Computed values

## CoPdZrSi₂ (space group #22)
TPSS results
remark: doubtful: it includes the strain energy of another functional's geometry
ΔE_mix vs. I4/mmm Co₂ZrSi₂ and I4/mmm Pd₂ZrSi₂: 64.01 meV per atom

## CoPd3Zr2Si4 (space group C222)
TPSS results
remark: doubtful: it includes the strain energy of another functional's geometry
ΔE_mix vs. I4/mmm Co₂ZrSi₂ and I4/mmm Pd₂ZrSi₂: 25.64 meV per atom